Simulation summary

With rev-vdW-DF2, we obtain for P in place of one Ta atom 3.3 Å below the Si-terminated TaSi2(10-12) surface (P relaxes off the site) (remark: this method missed its lab check on pure metals; metastable, as a structure with a displaced host atom lies lower; reference state: metastable, as a structure with a displaced host atom lies lower) an energy of segregation from the corresponding site 4.2 Å deep to this site (negative if favorable) of -0.48 eV.
With r²SCAN+rVV10, we obtain for B_S defect in a free-standing 2H-MoS2 monolayer (remark: a lower bound, as the guest's own compounds aren't counted; not checked against measurements) a formation energy E_f of the neutral defect in the Mo-rich limit, relative to alpha-B of 2.71 eV and a formation energy E_f of the neutral defect in the S-rich limit, relative to alpha-B of 4.10 eV.
Calculations on substitutional iridium on the silicon site (IrSi) in beta-Si3N4 (net spin 2 μB at charge -1 and 1 μB at charge -2) with DD-r²SCAN (remark: the spin is unsure; other motions may carry the capture; such barriers missed their lab check, and real ones can be far lower) yield an electron capture barrier from Marcus theory (initial charge state -1) of 0.73 eV.
Calculations on Al(hfac)Cl adsorbed on Al-terminated θ-CuAl2(001) (hfac: hexafluoroacetylacetonate) with rev-vdW-DF2 yield a minimum Al-Al bond length between adsorbate and surface of 2.63 Å, a minimum adsorbate–surface O–Al distance of 1.90 Å, a minimum adsorbate–surface C–Al distance of 2.23 Å, a d_Al–Cl of the adsorbed species of 2.11 Å, a maximum Al–O bond distance in the adsorbate of 1.87 Å and a maximum O–C bond distance in the adsorbate of 1.47 Å.